Computed values

[HSE06@PBE] SnZrHfS6 in P3m1, (0001)-plane biaxial strain: +2.25%: computed band gap = 1.77 eV
[HSE06@PBE] Sn2S3Se in Imm2, under biaxial strain of +1.5% in the (001) plane, other dimensions fixed: computed band gap = 1.54 eV
[HSE06+D3(BJ)-ATM] SnTiSr2O6 in P4/mmm, 8 GPa: computed band gap = 3.57 eV
[r²SCAN] WSiC2 in P3m1, 16 GPa: computed band gap = 0.00 eV
[r²SCAN] NiAlLa2O6 in P4/mmm, under biaxial strain of +1% in the (001) plane, other dimensions fixed: computed band gap = 0.00 eV
[GGA-PBE] Be3Na2S4 in P-6m2: computed band gap = 2.46 eV
[HSE] TiZrMg2O6 in Fm-3m: computed band gap = 2.50 eV
[LDA] Ni4N in P-43m, (001)-plane biaxial strain: +1%: computed band gap = 0.00 eV
[GGA-PBEsol] TaCu3As2I2 in Cmm2, (010)-plane biaxial strain: -1.5%: computed band gap = 0.38 eV
[LDA (VWN)+U] VCl2 in C2/m: computed band gap = 2.54 eV
[AM05] Ru2Co2NiSi10 in Cm: computed band gap = 0.00 eV
[LDA] SnHfO4 in Cmmm: computed band gap = 2.47 eV
[SCAN] BiSbSe4 in P-6m2: computed band gap = 0.00 eV
[HSE03] Ga2InAs3 in P3m1: computed band gap = 0.49 eV
[PBE0@PBE] trigonal GeSb4Te7, under biaxial strain of +2% in the (0001) plane, other dimensions fixed (remark: doubtful: the step to a band edge, which was taken from another method's bands, may not hold here): computed band gap = 0.73 eV [experiment: GeSb4Te7 (amorphous): optical gap = 0.5 eV (film, optical transmission)]
[optB88-vdW] Al3Ge2 in P4/mbm: computed band gap = 0.00 eV
[HSEsol] Cs4HfTiCl12 in R-3m: computed band gap = 3.68 eV
[HSE06@PBE] Al8P7As in Cm: computed band gap = 1.18 eV
[GGA-PBEsol] 10H-ZnS, (0001)-plane biaxial strain: +1%: computed band gap = 2.00 eV [experiment: unstrained ZnS (cubic, F-43m): band gap = 3.68 eV (298 K)]
[r²SCAN] Cu3Ag2Se4 in P-43m: computed band gap = 0.00 eV
[HSEsol] Cd4Hg2SeS5 in P3m1, +1.5% biaxial strain in the (11-20) plane: computed band gap = 0.96 eV
[r²SCAN] V4BiAgO12 in P-1: computed band gap = 1.66 eV
[GGA-PBEsol] FeAuSe2 in Amm2: computed band gap = 0.00 eV
[HSE06@PBE] AlGaInP3 in Cm, -1.5% strain applied along the [010] axis: computed band gap = 2.16 eV
[GGA-PBEsol] SnNiTl2Te4 in I-42m: computed band gap = 0.00 eV
[HSE06@PBE] SnC in P6_3mc, (0001)-plane biaxial strain: +3%: computed band gap = 1.17 eV
[r²SCAN] rock-salt AgCl in Fm-3m, relaxed from P21/m: computed band gap = 1.43 eV [experiment: band gap = 3.2 eV (indirect)]
[GW (G0W0 from PBE)] AlGaN2 in P4/mmm, -2% strain applied along the [001] axis: computed band gap = 1.83 eV
[HSE03] SnTiBa2O6 in Pmm2: computed band gap = 2.85 eV
[GGA-PBEsol] B2AlN3 in Imm2: computed band gap = 2.88 eV
[rev-vdW-DF2] MoWSTe3 in Imm2, under biaxial strain of -3% in the (010) plane, other dimensions fixed: computed band gap = 0.37 eV
[HSE06@PBE] tetragonal TlInTe2 in I4/mcm, +3% shear strain between [100] and [001]: computed band gap = 1.03 eV [experiment: unstrained TlInTe2 (I4/mcm): band gap = 0.86 eV (indirect)]